Computed values

ωB97M-V/SMD//B3LYP-D4 run on the first transition state in the aqueous cleavage of the Ga-N bond of GaCl2(H2O)-NHGa(OH)2(H2O) (a cluster model of GaN) by HF2⁻, 3 further explicit waters, etchant at 1 mol/L, a path on which the metal first binds the new group; at this point: Ga-F forms finished: Ga(central)–N(leaving) Wiberg index = 0.54, partial charge on the central Ga from IAO population analysis = 1.03 e, q_IAO(leaving N) = -0.94 e, Wiberg index of the developing Ga···F bond = 0.11
ωB97M-V/SMD//B3LYP-D4 run on GaN model cluster GaCl2(H2O)-NHGa(OH)2(H2O) at the second transition state of its gallium–nitrogen bond scission by H3PO4 in aqueous medium, 3 further explicit waters, etchant at 1 mol/L, a path on which the metal first binds the new group; at this point: Ga-N breaks finished: Ga(central)–N(leaving) Wiberg index = 0.11, partial charge on the central Ga from IAO population analysis = 1.03 e, q_IAO(leaving N) = -0.99 e